Computed values

According to r²SCAN, CsKSe [P4/nmm] has an electron effective mass m* of 0.29 m_0.
At the r²SCAN level, PbSi5C6 [Pmm2] (remark: doubtful) shows an electron effective mass m* of 0.39 m_0.
According to PBEsol, Na2MoO2S2 [C2/c] (remark: doubtful: it relaxed to a cell whose proportions differ from the given one's by over 8%) has an electron effective mass m* of 1.06 m_0.
According to PBEsol, MgZn$_4$O$_5$ [R3m] has an electron effective mass m* of 0.17 m_0.